formula; space group; system; method; result
InO₄Te₂Ti₅; P4/mmm; -; DFT (r2SCAN); calculated band gap 0.0 eV
AgF₆H₄NZn₂; Pmn2₁; -; hybrid DFT (HSE06); "calculated least direct gap 4.42 eV; calculated band gap with spin-orbit coupling 4.30 eV"
BCaF₄NaO₄S; I4̄m2; -; hybrid DFT (HSE06); calculated band gap 7.9 eV
Cd4Te2SeS; I-42m; -; r2SCAN+rVV10; bulk modulus 50 GPa
BiGaO₃; I4/m; -; DFT (r2SCAN); volume 14 Å³ per atom
RhTe₆Zr₂; R3̄m; neutral Va_Zr center; DFT (r2SCAN); change of the net moment by a vacancy 0.00 μB
CsN₄₂Nb₈Si₁₄Ta₁₃; P6̄; -; DFT (r2SCAN); "density 7.09 g/cm³; energy above competing phases 52 meV/atom; cohesive energy 6.67 eV/atom; states at Fermi level 0.30 per eV per atom"
Al₄FeOs; I4₁/amd; (100) surface, non-spin-polarized; DFT (r2SCAN); surface energy 2.1 J/m²